Simulation summary

* amorphous InGaZnO4 (a-InGaZnO4), In atom (bonded to 5 O; to 6 O without the defect; 3.43 Å from the defect) (the lower in coupling of 2 such) at interstitial H (charge -1; as a hydroxyl; nearest metals Zn at 2.4 Å, Zn at 2.4 Å, Zn at 2.4 Å, Zn at 2.9 Å and Zn at 3.0 Å): HSE06 on r2SCAN geometries (remark: such values missed their lab check, which had only other elements; a learned potential made the glass; metals trap two of the electrons, and in HSE06 such forms are almost never as stable as charge +1; includes a lasting rearrangement of the glass; the sign means little, as η is near 1) indium-115 quadrupolar coupling C_Q -126 MHz